Compound	Symmetry	Functional	Width of hyperbolic range [eV]	Mean interband ε2 from 800 to 2500 nm
Sr$_2$Cu$_5$Zn$_4$	Fmmm	r²SCAN	0.00	48
Au$_2$ZnSn$_2$	P2$_1$/m	r²SCAN	0.00	71
Sr3Pd8Ag	R3m	r²SCAN	0.00	32
ScPd2AgAl2	P-3m1	r²SCAN	0.00	32
YSc5Ni6	Cmmm	r²SCAN	0.00	13
LaRh$_2$AsP	P4/nmm	r²SCAN	0.00	27
La$_3$CoAg$_2$	Cmmm	r²SCAN	0.00	47
Sc2PtAl	P4/mmm	r²SCAN	0.00	30
Ca$_2$Au$_3$GaAl$_4$	P$\bar{4}$m2	r²SCAN	0.00	31
LaY$_2$Sc$_2$	P4/mbm	r²SCAN	0.00	33
Ca$_2$Ni$_3$ZnP$_4$	P$\bar{4}$m2	r²SCAN	0.00	28
Ni$_2$RhZn$_4$	I4/mmm	r²SCAN	0.00	32
Ni$_2$InTe$_3$	P$\bar{3}$m1	r2SCAN+rVV10	0.00	42
Ca2MgAgN	P4/mmm	r²SCAN	0.00	14
V$_2$RhC	R3m	r²SCAN	0.00	70
Rh$_2$AgZn$_3$	Cmmm	r²SCAN	0.00	29